Simulation summary

crystal & case & functional & remark & result \\
\hline
perovskite SrTiO3/CaHfO3 (111) superlattice & 3 and 1 cation planes in turn, stress-free, space group R3, pseudocubic axes a ≤ b ≤ c, single domain at 0 K and fixed strain & PBEsol & the same calculation in r2SCAN+rVV10 missed its lab check; the cell is polar, so this may be a frozen ferroelectric's response; omits the quantum motion that keeps real SrTiO3 non-polar & permittivity between fields of ±1 MV/cm (normal to the layers) 65.7; polarization induced by 1 MV/cm (normal to the layers, in the stiffer sense) 4.95 μC/cm²; energy density stored at 1 MV/cm (normal to the layers, in the stiffer sense) 2.38 J/cm³; polarization induced by 1 MV/cm (normal to the layers, in the softer sense) 6.51 μC/cm²; energy density stored at 1 MV/cm (normal to the layers, in the softer sense) 3.44 J/cm³ \\
KTaO3 perovskite & stress-free, space group Pm-3m, pseudocubic axes a ≤ b ≤ c, single domain at 0 K and fixed strain & r²SCAN+rVV10 with PBEsol's Born charges and ε∞ & this method missed its lab check; the soft mode is very sensitive to the pseudopotentials & permittivity between fields of ±1 MV/cm (along c) 136; polarization induced by 1 MV/cm (along c) 11.92 μC/cm²; energy density stored at 1 MV/cm (along c) 4.73 J/cm³ \\
RP-type layered perovskite Ba2SnO4 & stress-free, space group I4/mmm, the ideal Ruddlesden-Popper cell's axes a ≤ b, single domain at 0 K and fixed strain & r²SCAN+rVV10 with PBEsol's Born charges and ε∞ & not checked against measurements & permittivity between fields of ±1 MV/cm (along b) 19.2; polarization induced by 1 MV/cm (along b) 1.61 μC/cm²; energy density stored at 1 MV/cm (along b) 0.80 J/cm³ \\
rutile TiO2 with 2 Al for Ti and 1 O vacancy in 8 formula units & lowest arrangement found, (100) film at +1% biaxial strain, space group P1, the ideal rutile cell's axes, single domain at 0 K and fixed strain & r²SCAN+rVV10 with PBEsol's Born charges and ε∞ & this method missed its lab check; undoped rutile TiO2 comes out much too soft & permittivity between fields of ±1 MV/cm (normal to the film) 28.6; polarization induced by 1 MV/cm (normal to the film, in the stiffer sense) 2.40 μC/cm²; energy density stored at 1 MV/cm (normal to the film, in the stiffer sense) 1.18 J/cm³ \\
MgO in the rock-salt structure with Be occupying 2 of the 16 Mg sites in the cell & one quasi-random cell, (111) film clamped to the lattice of NbN, space group P1, pseudocubic axes a ≤ b ≤ c, single domain at 0 K and fixed strain & PBEsol & not checked against measurements; r2SCAN+rVV10 misses the rise in permittivity seen in real (Be,Mg)O films & permittivity between fields of ±1 MV/cm (normal to the film) 12.3; polarization induced by 1 MV/cm (normal to the film) 1.00 μC/cm²; energy density stored at 1 MV/cm (normal to the film) 0.50 J/cm³ \\
rutile TiO2 codoped with 1 Al_Ti and 1 Ta_Ti per 8 f.u. & most stable configuration found, (001)-oriented film, +2% in-plane biaxial strain, Cm symmetry, axes of the ideal rutile cell, a ≤ b, monodomain, fixed strain, 0 K & PBEsol & the same calculation in r2SCAN+rVV10 missed its lab check; the cell is polar, so this may be a frozen ferroelectric's response; undoped rutile TiO2 comes out much too soft & permittivity between fields of ±1 MV/cm (normal to the film) 111; polarization induced by 1 MV/cm (normal to the film, in the stiffer sense) 9.29 μC/cm²; energy density stored at 1 MV/cm (normal to the film, in the stiffer sense) 4.55 J/cm³ \\
rutile TiO2 codoped with 1 In_Ti and 1 Sb_Ti per 8 f.u. & most stable configuration found, fully relaxed cell, monoclinic Cm, parent rutile axes with a ≤ b, monodomain, constant strain, T = 0 K & LDA & the same calculation in r2SCAN+rVV10 missed its lab check; the cell is polar, so this may be a frozen ferroelectric's response; undoped rutile TiO2 comes out much too soft & permittivity between fields of ±1 MV/cm (along c) 119; polarization induced by 1 MV/cm (along c, in the stiffer sense) 8.91 μC/cm²; energy density stored at 1 MV/cm (along c, in the stiffer sense) 4.19 J/cm³; polarization induced by 1 MV/cm (along c, in the softer sense) 12.03 μC/cm²; energy density stored at 1 MV/cm (along c, in the softer sense) 6.17 J/cm³ \\
coherent rutile TiO2/HfO2 multilayer with periodic (001) stacking & 1 and 1 cation planes in turn, stress-free, space group Cmm2, the ideal rutile cell's axes a ≤ b, single domain at 0 K and fixed strain & r²SCAN+rVV10 with PBEsol's Born charges and ε∞ & this method missed its lab check; the cell is polar, so this may be a frozen ferroelectric's response; undoped rutile TiO2 comes out much too soft & permittivity between fields of ±1 MV/cm (normal to the layers) 30.3; polarization induced by 1 MV/cm (normal to the layers, in the stiffer sense) 2.53 μC/cm²; energy density stored at 1 MV/cm (normal to the layers, in the stiffer sense) 1.26 J/cm³; polarization induced by 1 MV/cm (normal to the layers, in the softer sense) 2.66 μC/cm²; energy density stored at 1 MV/cm (normal to the layers, in the softer sense) 1.34 J/cm³ \\